Simulation summary

Cu3AlCo3 in Cm, monoclinic was studied in PBEsol+DMFT, where its largest lasting moment of a d shell in the paramagnet equals 0.902 μB, its largest instantaneous moment of a d shell equals 1.641 μB and its mass enhancement of the quasiparticles equals 2.349.
A neutral Ga vacancy in GaAl3PAs3 in P3m1 (32-atom cell) was studied in LDA (remark: doubtful), where its net spin moment of the cell equals 1.065 μB.
Within LDA, Tl substituting for Hg in CdHgTe2 in P3m1 (1 in 9) (remark: doubtful) is found to have a net spin moment of the cell of 0.498 μB and a largest spin moment on one atom of 0.088 μB.
The (001) surface of Ti3Rh2Pt2 in C2/m (6.3 Å film) was studied in r²SCAN+SOC, where its theoretical band gap equals 0.00 eV.